Computed values

Within LMBJ, Au1 Cd1 K1 S2 [P2/c, No. 13] is found to have an electron effective mass of 0.59 m_e.